DFT results

A 2D form of Se8SnTi2Zr was studied in DFT (r2SCAN) (remark: doubtful: it includes the strain energy of another functional's geometry), where its E_mix (reference: ZrTiSe4 and SnTiSe4 sheets of the same type) equals 9.158 meV/atom.